DFT results

We ran vdW-DF-cx on a neutral missing Zr atom (v_{Zr}) (site 2 of 3) in ZrTaC2 (P3m1, trigonal) (supercell size: 36 atoms) and found that its density of states within about 0.4 eV of the Fermi level is 0.286 states/eV per atom.